Formula & Space group & System & Theory & Remark & Surface energy [J/m2] \\
\hline
In$_{5}$Bi$_{2}$Te & Cm & (010) surface & RPBE & - & 0.15 \\
BiInTe & P-3m1 & (10-10) surface & r2SCAN meta-GGA & perhaps lowered by a distortion & 0.42 \\
Y2Nb2C3 & C2/m & (001) surface & r2SCAN meta-GGA & - & 1.74 \\
ordered In$_{0.125}$Ga$_{0.875}$Sb & F-43m & (311) surface & r2SCAN+rVV10 & - & 0.72 \\
Nb$_{4}$AlC$_{3}$ & P6$_{3}$/mmc & (10-12) surface & DFT (PBEsol) & - & 2.53 \\
Sc$_{6}$GaS$_{4}$ & Cmcm & (130) surface & r2SCAN+rVV10 & - & 1.03 \\
Ag$_{2}$HgSiSe$_{4}$ & I-4 & (101) surface & r2SCAN meta-GGA & - & 0.24 \\
Nb3Al2N & P4132 & (210) surface & r2SCAN meta-GGA & - & 2.37 \\
Mn$_7$O$_{12}$Y & Im$\bar{3}$ & (310) slab & r2SCAN meta-GGA & - & 1.23 \\
Bi$_{3}$Te$_{2}$Se$_{2}$ & C2/m & (100) surface & r2SCAN+rVV10 & - & 0.31 \\
HgIBr & Cmc2$_{1}$ & (011) surface & r2SCAN+rVV10 & - & 0.23 \\
Nb$_{10}$Ge$_{6}$C & P-31m & (2-1-12) surface & r2SCAN meta-GGA & - & 2.00 \\
La$_{6}$Sn$_{3}$O$_{2}$ & Cmmm & (021) surface & r2SCAN meta-GGA & - & 0.73 \\
BaMg8Hg16Cd7S32 & I-42m & (001) surface & r2SCAN meta-GGA & - & 0.40 \\
LiAlCl$_{4}$ & P-42c & (101) surface & r2SCAN meta-GGA & - & 0.11 \\
Nb3AlC2 & P63/mmc & (20-21) surface & r2SCAN meta-GGA & - & 2.31 \\
NaCu$_{7}$P$_{8}$N$_{16}$ & I-4 & (100) surface & r2SCAN meta-GGA & - & 1.65 \\
Ho2AuZn16 & R3m & (10-11) surface & r2SCAN meta-GGA & - & 1.25 \\
Zn$_{2}$SiSe$_{4}$ & I-4 & (123) surface & r2SCAN+rVV10 & - & 0.73 \\
TiMn$_{8}$Ni$_{9}$Al$_{18}$ & C2/m & (10-1) surface & r2SCAN meta-GGA & - & 1.94 \\
Ir$_{3}$Se$_{8}$ & R-3 & (11-20) surface & r2SCAN+rVV10 & - & 1.01 \\
K$_{3}$BP$_{2}$ & C2/c & (22-1) surface & r2SCAN+rVV10 & - & 0.35 \\
Y$_{5}$Mo$_{2}$O$_{12}$ & C2/m & (310) surface & r2SCAN meta-GGA & - & 1.47 \\
Li$_{8}$Cd & I4/mmm & (001) surface & r2SCAN meta-GGA & - & 0.53 \\